V₂P [Pnma, No. 62]
functional: derived from the RPA on formation and cohesion (on PBEsol's orbitals)
RPA-calculated energy of formation per atom of phosphorus: -2.46 eV

K₂Os₂O₃F₉ [R3, No. 146]
functional: r2SCAN+rVV10
remark: the magnetic order is undecided
net magnetization: 0.2 μ_B/atom

K₂CoMnO₄ [C222₁, No. 20]
functional: r2SCAN
heat of formation: -1.7 eV atom⁻¹

AgMnSbBr₆ [Pnn2, No. 34]
functional: r2SCAN+U+rVV10
net magnetization: 0.0 μ_B/atom

thiospinel CoRh₂S₄ [Fd3̄m, No. 227], transition: Néel
functional: r2SCAN fit to orders, mean field
mean-field T_N from exchange constants fitted to magnetic orderings: 421 K

L10 FeNi [P4/mmm], transition: Curie
functional: PBE linear response, mean field
linear-response mean-field estimate of the Curie point: 1391 K

Mg₃MnTe₄ [Pnma, No. 62]
functional: r2SCAN+rVV10
mean atomic volume: 33 A^3/atom

ordered Na₀.₇₅Li₀.₂₅ [Cmmm, No. 65]
functional: r2SCAN
mean atomic volume: 34 A^3/atom